Computed values

crystal & method & remark & electron barrier [eV] & hole barrier [eV] \\
\hline
ZnCN2(110) covered by Pt(110) & r²SCAN+rVV10 with HSE06 band edges & this method failed a lab check: a barrier's change between two metals on one substrate & 2.80 & 2.12 \\